| Compound | Symmetry | Case | Functional | D(E) averaged from about 0.4 eV below to about 0.4 eV above EF [states/eV per atom] |
|---|---|---|---|---|
| Sc4AgZn2In | R-3m | Sn substituting for Zn, 1 in 8 | M06-SX | 0.436 |